crystal	symmetry	system	functional	remark	result
BiSO₃F	No. 11	-	DFT-r2SCAN	-	cell volume per atom 17.4 Å³/atom
Mg3Al2Se6	R3	neutral Se vacancy (site 1 of 4), 33-atom cell, from the pure elements	DFT (LDA)	doubtful: it includes the strain energy of another functional's geometry	defect formation enthalpy ΔH_f 3.80 eV